Simulation summary

- HfTa2VC3 (space group R3m, rhombohedral), -1% (0001) biaxial strain: MACE-MPA-0 (machine-learned potential) atomic volume 11.9 Å^3/atom
- Ta3NbW2Ag2 (space group Pmm2, orthorhombic): r2SCAN atomic volume 17.3 Å^3/atom
- Sc2Zr3Co2 (space group C2/m, monoclinic): PBEsol atomic volume 18.9 Å^3/atom
- Ru2CuAl6 (space group Immm, orthorhombic): MACE-MPA-0 (machine-learned potential) atomic volume 16.6 Å^3/atom
- IrRhGe4 (space group P4/mmm, tetragonal): SCAN atomic volume 16.7 Å^3/atom
- Hf2Ti2SnS10 (space group C2/m, monoclinic), under 4 GPa: CHGNet 0.3.0+D3(BJ) (machine-learned potential) atomic volume 18.8 Å^3/atom
- Mn3FeCo4 (space group P4/mmm, tetragonal): rVV10 atomic volume 11.8 Å^3/atom
- molybdenum(VI) sulfide (MoS3) (space group Imma, orthorhombic): PBEsol atomic volume 18.6 Å^3/atom